Co (#194), [-12-10]-oriented step edge, as found on vicinal surfaces inclined toward (0001), on the (10-11) face, one-layer step derived from non-reconstructed vicinal (30-34), 14.5 Å terraces capped by a narrowly spaced plane pair, energetically preferred edge termination at the PBEsol level, its lowest-coordination site being Co with 7 nearest neighbors / DFT-PBEsol (remark: the same calculation in r2SCAN+rVV10 missed its lab check; depends on the convention for the terraces' area, here their perpendicular projection) / energy to form one repeat length of step edge 262 meV / step energy per unit length 106.8 meV/Å
W (#229), [-111] step on the (211) surface, obtained from the unreconstructed stepped (523) surface with single-layer steps and 11.2 Å terraces / r2SCAN+rVV10 on rescaled PBEsol geometries (remark: this method missed its lab check; not converged with the slab's thickness or the k-mesh) / energy to form one repeat length of step edge 202 meV / step energy per unit length 73.6 meV/Å
TiN (#225), close-packed A-type step (square microfacet) on the Ti-terminated (111) surface, single-layer unreconstructed step on the (223) vicinal, terrace width 12.0 Å, second most stable termination in PBEsol at mid-range chemical potentials, lowest-CN site Ti (CN = 3), ΔN_N = +0.33 per period relative to the stoichiometric crystal and terraces / DFT-PBEsol (remark: the same calculation in r2SCAN+rVV10 missed its lab check; the unreconstructed terrace may be unstable against steps) / step formation energy per period at chemical potentials midway between the elemental limits -393 meV / step energy per unit length at chemical potentials midway between the pure-element limits -131.9 meV/Å / step energy per repeat unit under Ti-rich conditions (Δμ_Ti = 0 relative to elemental Ti) 255 meV / step energy per repeat unit under N-rich conditions (Δμ_N = 0 relative to elemental N) -1040 meV
WSi2, step along [001] on the (110) surface, C11b structure, unreconstructed, one layer high, from the vicinal (320) surface with terraces 11.3 Å wide / r2SCAN+rVV10 on rescaled PBEsol geometries (remark: this method missed its lab check) / energy to form one repeat length of step edge 1090 meV / step energy per unit length 139.8 meV/Å